DFT results

We ran transition-state theory on optB88-vdW//r2SCAN+rVV10 on the reaction [C4H9O3P]H* + MoOCl4 → [C4H9O3P]MoOCl3* + HCl at a full inhibitor layer of butylphosphonic acid (bound by BuPO3H2 → PC4H10O3* + ½ H2; 5.9 per nm²) on clean (110) facet of Mo (1.54 nm² cell, gas at 10 Pa) (remark: not checked against measurements; each molecule is taken to wait as the bound ion; from a constrained structure, not a true saddle; its electronic state is in doubt; the adsorbed precursor is ionized, so this holds only at about one per cell; with estimated vibrations) and found that its activation energy for reaction out of the adsorbed state from the Arrhenius equation at 400 °C is 5.08 eV and its log10 of the surface reaction rate constant relative to the adsorbed state, k in s⁻¹, T = 400 °C is -25.8.

We ran transition-state theory with Eckart tunneling on ωB97M-V//ωB97X-D3(BJ) on the gas-phase abstraction PtF6 + CH3 → PtF5 + CH3F (remark: not checked against measurements; spin-contaminated; part of the path wasn't followed, so the barrier may be higher; overstated, as the saddle lies below the reactants; the pair may be trapped as a complex; strong spin-orbit coupling is left out) and found that its log10 P_rxn (per collision, T = 100 °C, high-pressure limit) is -0.6, its log10 P_rxn (per collision, T = 200 °C, high-pressure limit) is -0.7, its log10 P_rxn (per collision, T = 300 °C, high-pressure limit) is -0.7 and its log10 P_rxn (per collision, T = 400 °C, high-pressure limit) is -0.7.

We ran r²SCAN on a pair made of a native carbon interstitial and a titanium substitutional on silicon in 4H-SiC (4H polytype, charge 0, Cs symmetry, local vibrational mode: the highest of 3, mainly a stretch of C-C) and found that its harmonic wavenumber is 1559 cm⁻¹, its harmonic vibrational wavenumber after ¹²C → ¹³C isotopic substitution of the defect's C is 1525 cm⁻¹ and its harmonic wavenumber for ¹²C → ¹³C substitution at a site 1.34 Å from the C atom of the defect is 1535 cm⁻¹.

When the reaction GeCl2(g) → GeCl2* (addition to dangling bonds; the Ge atom bridges the two sites) at the two atoms of one dimer (bare Si and bare Si) on otherwise H-covered Si(001)-2×1 (2.36 nm² cell) is calculated with HSE06-D3(BJ)//r2SCAN+rVV10 with a ωB97M-V cluster correction (remark: r2SCAN+rVV10 missed its lab check on barriers; a barrierless path may exist; a lower path may exist), the activation energy from the adsorbed state is 1.57 eV, the saddle-point energy relative to the separated reactants is -0.81 eV and the reverse activation barrier Ea(rev) is 0.84 eV.

We ran r2SCAN+rVV10 on WCl5 on hydroxylated anatase TiO2(001) with 4.7 terminal OH per nm² (coverage 0.78 per nm², intact) (remark: the real surface's reconstruction is left out; a bond of the surface opens) and found that its surface deformation energy is 3.25 eV, its adsorbate preparation energy is 1.66 eV, its interaction energy of the deformed adsorbate and surface is -6.93 eV, its change in nonlocal dispersion energy on adsorption is -0.53 eV, its change in zero-point energy upon adsorption is 0.02 eV and its harmonic wavenumber of the highest-frequency adsorbate mode is 383 cm⁻¹.

We ran ωB97M-V//r2SCAN+rVV10 on WF6 adsorbate on the (101) surface of α-cristobalite SiO2 bearing 2.4 Me3SiO– and 2.4 OH groups per nm² (coverage 0.61 per nm², intact) (remark: not checked against measurements; one of several forms of this termination) and found that its adsorption energy (negative if bound) is -0.35 eV.

When the zirconium chloride ZrCl (R-3m, No. 166) (r2SCAN structure) is calculated with r²SCAN (remark: without dispersion, so weakly bound layers or chains may lie too far apart; the lattice has imaginary phonons at 295 K in one or more functionals), the Sharvin conductance per unit area through the (0001) plane is 0.00824 ×10¹⁵ S/m², the Sharvin conductance per unit area through the (10-10) plane is 0.0894 ×10¹⁵ S/m², the Sharvin conductance per unit area through the (11-20) plane is 0.0896 ×10¹⁵ S/m² and the Sharvin conductance per unit area through the (10-11) plane is 0.0889 ×10¹⁵ S/m².

We ran r2SCAN-D4//ωB97X-D3(BJ) on the gas-phase ion-pair formation e⁻ + SnMe3 → SnMe2⁺ + CH3⁻ + e⁻ (remark: not checked against measurements) and found that its thermodynamic threshold energy at 0 K is 9.29 eV.

When the aqueous oxidation of the Si-Si bond of SiH-Si at a corner of a ten-atom cage cut from silicon and capped with H, as on a (111) face (a cluster model of silicon) by H2O2 (3 further explicit waters, etchant at 1 mol/L, one-step oxidation) is calculated with r2SCAN-D4/SMD//B3LYP-D4 (remark: this method missed its lab check), the ΔG of the reactant complex vs. separated reactants (25 °C) is 30.0 kJ/mol, the Gibbs energy of the transition state relative to the separated reactants (2 Si-O bonds form, Si-Si breaks and O-O breaks, 25 °C) is 95.1 kJ/mol and the Gibbs energy ΔG of the post-reactive complex relative to the reactants at infinite separation (25 °C) is -428.4 kJ/mol.

When a stack of two identically oriented BN monolayers gliding from the Ab Bc to the Ab Ca arrangement (at +1% biaxial strain, sites lettered from the bottom, anions in capitals) is calculated with r2SCAN+rVV10 (remark: not checked against measurements), the maximum interlayer shear stress is 292 MPa, the 2D stiffness coefficient C11 of a single layer is 285.6 N/m and the 2D stiffness coefficient C12 of a single layer is 53.1 N/m.

When cyclo[C(CH2CH3)(SiCl)CHCHCHCH]* → cyclo[C(CH2CH3)(Si)CHCHCHCH]* + Cl* on Ru/Si-terminated CsCl-type RuSi(110) is calculated with rev-vdW-DF2, the breaking Si-Cl bond distance at the TS is 2.87 Å, the modulus of the imaginary harmonic frequency of the transition structure on a rigid slab is 72 cm⁻¹, the Q_ads^TS (Bader, net) is -0.42 e and the zero-point energy correction to the forward activation energy is -0.03 eV.

When an O atom (bonded to 1 In, 1 Ga and 1 Zn at 1.84 to 2.14 Å) in amorphous InGaZnO_x (In/Ga/Zn molar ratio 2/2/1) (defect-free, quenched sample 2) is calculated with LAK on r2SCAN geometries (remark: such values missed their lab check; a learned potential made the glass), the ¹⁷O quadrupole coupling C_Q (eQV_zz/h) is 4.34 MHz.

We ran B2GP-PLYP-D3(BJ)//ωB97X-D3(BJ) on gaseous c-C3F6O (name: hexafluoropropylene oxide) and found that its VIE is 12.84 eV.

When Ti substituting for one Si atom at a depth of 3.0 Å in Co/Si-terminated CoSi(100) is calculated with RPBE on rescaled rev-vdW-DF2 geometries (remark: the same calculation in rev-vdW-DF2 missed its lab check on pure metals; the clean slab may be magnetic), the Ti-for-Si substitution energy vs. solid titanium and silicon is 0.18 eV.

We ran PBEsol (partly with r2SCAN force constants) + T-matrix and Boltzmann transport on fluorine at a substitutional site in cubic diamond (C) (charge +2, 1 unpaired electron, no free-carrier scattering, 1e20 defects/cm³) (remark: the same calculation in r2SCAN missed its lab check on dopants that give free carriers; leaves out scattering by the defect's spin or reorientation; from a small supercell, whose images affect the defect strongly; rough, as a distortion around the defect is nearly unstable; rough, as it relaxed to another structure than r2SCAN's; that move may be an artifact of one k-point) and found that its mode-averaged phonon scattering rate at 4 THz due solely to defect-induced mass disorder is 0.016 ns⁻¹, its mode-averaged phonon scattering rate at 6 THz due solely to defect-induced mass disorder is 0.088 ns⁻¹, its mode-averaged phonon scattering rate at 8 THz due solely to defect-induced mass disorder is 0.32 ns⁻¹, its mode-averaged phonon scattering rate at 12 THz due solely to defect-induced mass disorder is 2.6 ns⁻¹, its mode-averaged phonon scattering rate at 16 THz due solely to defect-induced mass disorder is 17 ns⁻¹ and its mode-averaged phonon scattering rate at 24 THz due solely to defect-induced mass disorder is 24 ns⁻¹.

We ran r²SCAN on a rhenium substitutional on silicon in beta-Si3N4 (net spin 1 μB at charge -4 and 2 μB at charge -5, in a metastable form at charge -5) (remark: one charge is never the lowest (negative U); an unsure charge correction; one charge would lose its carrier to a band; such barriers missed their lab check, and real ones can be far lower) and found that its classical electron capture barrier at charge -4 from the configuration coordinate diagram is 0.36 eV and its ΔEb for e⁻ capture (Marcus), initial charge state -4 is 0.35 eV.

We ran HSE06 on Pca21-phase HfO2 doped with 6.25% Y and 6.25% Gd (cation-site basis) and containing 3.12% compensating O vacancies (O-site basis) (stress-free, one quasi-random Hf28Y2Gd2O62 cell) (remark: not checked against measurements) and found that its K_VRH is 203 GPa and its GH is 94 GPa.

When a surface O atom (bonded to 2 Hf; 0.5 Å below the surface's top heavy atom; one of 2 alike) of pristine am-HfO2 surface is calculated with PBEsol ΔSCF on r2SCAN+rVV10 geometries (remark: its lab check passed, but had no case like this; one small patch, and a learned potential made the glass), the O 1s core-electron binding energy (CEBE) relative to vacuum after calibration to a single measured line is 534.75 eV and the ΔBE(O 1s) vs. the substrate peak is -1.03 eV.

We ran r2SCAN+rVV10 on the reaction Sc-O + H2O → Sc-OH + H-O of one molecule with one Sc-O bond in amorphous Sc2O3 network (at one 2.11 Å bond picked for a low transition state and for a low product, with the attacked Sc bonded to 6 O, and the leaving O to 4 Sc at angles of 101°, 104° and 113° to the bond, in the product) (remark: a learned potential made the glass; other bonds change too; the attacked bond doesn't fully break) and found that its Bader charge on the attacked Sc atom is 2.10 e, its q_Bader(leaving O) is -1.40 e, its atoms-in-molecules (AIM) net charge of the molecule's oxygen is -1.30 e and its QTAIM charge of the transferred H atom is 0.62 e.

We ran a mean-field microkinetic model on r2SCAN+rVV10//rev-vdW-DF2 (worse than guessing on published processes) on thermal-mode ALD of Al3Ta, step 1 TaBr5, step 2 AlCl3, step 3 H2, on the Al-terminated Al3Ta(110) growth surface (doses: 10 Pa for 2 s then 100 Pa for 10 s then 100 Pa for 10 s, with 5 s purges) (remark: this model missed its lab check; saturation is unsure, as dense layers rebuild the surface; no growth of Al3Ta; that may be false, as this functional puts deposition too far uphill; not yet steady) and found that its net GPC (Al, 100 °C) is -0.015 atoms/nm² and its net GPC (Ta, 100 °C) is 0.0067 atoms/nm².

We ran rev-vdW-DF2 on CH2NH2 adsorbed on Si-terminated Mo3Si(110) and found that its nearest-neighbour C_ads–Si_surf distance is 1.94 Å, its nearest-neighbour N_ads–Mo_surf distance is 2.29 Å, its C–H bond length in the adsorbate is 1.10 Å, its C–N bond length in the adsorbate is 1.50 Å and its length of the longest N-H bond within the adsorbed species is 1.03 Å.

We ran scalar-relativistic PBE0 on the ruthenium–osmium neutral-atom pair in isolation (lowest electronic state found, head-on collision, by centre-of-mass energy) (remark: not checked against measurements) and found that its minimum internuclear distance at a collision energy of 300 eV is 0.951 Å, its minimum internuclear distance at a collision energy of 1000 eV is 0.725 Å and its minimum internuclear distance at a collision energy of 3000 eV is 0.533 Å.

When a free-standing (01-12) film of 14 cation layers cut from α (corundum, R-3c) Al2O3 (indexed on a 4.8 × 4.8 × 13.0 Å cell, bare) is calculated with r2SCAN+rVV10 (remark: not checked against measurements), the surface stress f along the 4.75 Å cell axis (f > 0 for tension) is -0.06 N/m, the surface stress ⊥ 4.75 Å cell edge (+ tensile, − compressive) is 1.55 N/m and the magnitude of the surface stress fxy (x along the 4.75 Å cell edge) is 0.01 N/m.

When an iridium substitutional on aluminum in CuAu-ordered GaAlAs2 (an ordered alloy) is calculated with r²SCAN (remark: this charge state isn't settled), the shortest Ir–As separation, defect charge 0 is 2.39 Å, the off-centre displacement of the Ir atom at charge 0 is 0.21 Å, the shortest Ir–As separation, defect charge -1 is 2.42 Å and the off-centre displacement of the Ir atom at charge -1 is 0.01 Å.

When an O atom (bonded to 3 Ga; 2.64 Å from the defect) at an O vacancy (charge +2; the missing O was bonded to 1 In, 2 Ga and 1 Zn; nearest metals Ga at 2.3 Å, In at 2.4 Å, Ga at 2.5 Å, Ga at 2.8 Å and Zn at 2.9 Å) in amorphous form of InGaZnO4 is calculated with HSE06 on r2SCAN geometries (remark: such values missed their lab check; a learned potential made the glass), the ¹⁷O quadrupole coupling C_Q (eQV_zz/h) is 6.03 MHz.

We ran HSE06 (partly with r2SCAN force constants) + T-matrix and Boltzmann transport on a cobalt substitutional on indium in indium phosphide InP (charge -1, 3 unpaired electrons, no free-carrier scattering, 1e20 defects/cm³) (remark: the same calculation in r2SCAN missed its lab check on dopants that give free carriers; the defect's scattering is probably a little low; leaves out scattering by the defect's spin or reorientation) and found that its LTC at room temperature with the defect modelled solely by changes in interatomic force constants is 54.7 W/m-K.

When the oxygen–vanadium neutral-atom pair in isolation (lowest electronic state found, relative to the separate atoms) is calculated with scalar-relativistic PBE0 (remark: not checked against measurements), the pair interaction energy at an interatomic distance of 0.4 Å is 800.5 eV, the pair interaction energy at an interatomic distance of 0.45 Å is 585.5 eV, the pair interaction energy at an interatomic distance of 0.5 Å is 425.8 eV, the pair interaction energy at an interatomic distance of 0.6 Å is 223.3 eV, the pair interaction energy at an interatomic distance of 0.7 Å is 117.2 eV and the pair interaction energy at an interatomic distance of 0.8 Å is 62.65 eV.

When Hf(OMe)4 adsorbed on bare Cu2O(111) (coverage 0.81 per nm², intact) is calculated with rev-vdW-DF2//r2SCAN+rVV10 (remark: not checked against measurements; counts from the monomer, though the vapour can be largely dimers), the adsorption energy (negative if bound) is -2.91 eV.

When a Ga atom (bonded to 4 O; 2.68 Å from the defect) at an O vacancy holding one H (charge +1; as H on metal; the missing O was bonded to 1 In and 3 Ga; nearest metals Ga at 1.8 Å, In at 2.0 Å, Ga at 2.5 Å, Ga at 2.7 Å and Ga at 3.0 Å) in In-Ga-O in the amorphous phase (In:Ga at. ratio 1:1) is calculated with LAK on r2SCAN geometries (remark: such values missed their lab check; a learned potential made the glass), the ⁷¹Ga quadrupole coupling constant (C_Q) is 18.9 MHz.

We ran ωB97M-V//ωB97X-D3(BJ) on the gas-phase dissociation BCl3(SMe2)⁺ (in loosely held pieces) → BCl2(SMe2) + Cl⁺ (remark: not checked against measurements) and found that its ΔE_diss(0 K) is 8.91 eV.

When an unsaturated bond on a Ge atom bonded to three other Ge atoms, close to the interface of Al2O3 on Ge(001) (0.6 Å into the Ge from interface 2, the lower (001) face of Ge against Al2O3, total charge +1, reaction: Ge-H + H on an anion → bare Ge + H2) is calculated with HISS (remark: one path at one site in one model; the end was held apart, and is no minimum; the path dips below its start; the reactants have a lower arrangement; not checked against measurements), the reaction energy is 2.34 eV.

We ran harmonic transition-state theory on rev-vdW-DF2 on dissociation of adsorbed cyclo[CCCH2CHCHCCHCH] into cyclo[CCCH2CHCCCHCH]* and H* on Al/Ir-terminated IrAl(110) (remark: this method missed its lab check on barriers) and found that its log10 of the forward rate constant in s⁻¹ at 200 °C is 3.1, its log10 of the forward rate constant in s⁻¹ at 300 °C is 5.0, its log10 of the forward rate constant in s⁻¹ at 400 °C is 6.3 and its log₁₀(k_−1/s⁻¹), reverse step, per site with θ = 1 for each reacting adsorbate, T = 300 °C is 1.0.